Calculated properties

Bi<sub>3</sub>Se<sub>4</sub>, isolated sheet; DFT-LDA; lattice parameter a 4.252 Å; nearest-neighbor distance averaged over all atoms 2.874 Å; thickness t measured between outermost atomic centres 9.887 Å